Simulation summary

| formula | space group | system | functional | remark | result |
|---|---|---|---|---|---|
| Al<sub>2</sub>NiPt | Fm-3m, #225 | - | AM05 | - | DOS near E<sub>F</sub> (about ±0.2 eV) 0.391 states/eV per atom; average Fermi velocity 7.905 10⁵ m/s |
| In<sub>3</sub>SbSe<sub>2</sub> | Immm, #71 | pressure: 0.5 GPa | PBEsol | - | DOS near E<sub>F</sub> (about ±0.2 eV) 0.298 states/eV per atom |
| SrTi2C2 | I4/mmm | - | HISS | - | DOS near E<sub>F</sub> (about ±0.2 eV) 0.274 states/eV per atom |
| TaNiIr2 | I-4m2 | - | PBEsol+SOC | - | DOS near E<sub>F</sub> (about ±0.2 eV) 1.144 states/eV per atom |
| Ni2CuGa | P4/mmm | +6.75% shear strain between [110] and [001] | HSE06 | - | DOS near E<sub>F</sub> (about ±0.2 eV) 0.225 states/eV per atom; elastic strain energy 18.41 meV/atom; shear stress τ 7.594 GPa |
| Ga<sub>4</sub>Ti<sub>2</sub>Lu | I4/mmm, #139 | +3.6% [001] uniaxial strain | PBEsol | - | DOS near E<sub>F</sub> (about ±0.2 eV) 0.841 states/eV per atom; elastic strain energy 9.442 meV/atom; longitudinal stress in uniaxial tension (+) or compression (−) 4.878 GPa |
| Al<sub>5</sub>Ag<sub>3</sub> | P2/m, #10 | - | HSE06 | - | DOS near E<sub>F</sub> (about ±0.2 eV) 0.263 states/eV per atom |
| iron monosilicide | Pm-3m, #221 | (111) in-plane biaxial strain of +2% | LAK | - | DOS near E<sub>F</sub> (about ±0.2 eV) 0.183 states/eV per atom; elastic strain energy 9.736 meV/atom; direction-averaged in-plane stress σ<sub>ip</sub> (positive for tension) 7.623 GPa |
| TiCuP<sub>2</sub> | P4/nmm, #129 | - | vdW-DF-cx | doubtful: the average over energy may be far from the value at the Fermi level itself, and can even change the other way | DOS near E<sub>F</sub> (about ±0.2 eV) 0.367 states/eV per atom |
| Ge<sub>2</sub>Si<sub>2</sub>C | R3m, #160 | +2.4% equibiaxial strain in (0001), other strain components zero | TM | - | DOS near E<sub>F</sub> (about ±0.2 eV) 0.111 states/eV per atom |
| Ni<sub>5</sub>Ge | Cmmm, #65 | - | vdW-DF-cx+SOC | - | DOS near E<sub>F</sub> (about ±0.2 eV) 1.278 states/eV per atom; largest on-site spin moment 0.150 Bohr magnetons; largest absolute orbital contribution to an atom's magnetic moment 0.014 Bohr magnetons |
| ordered W<sub>0.5</sub>Mo<sub>0.5</sub> | P4<sub>2</sub>/mmc, #131 | - | optB88-vdW | - | DOS near E<sub>F</sub> (about ±0.2 eV) 0.505 states/eV per atom |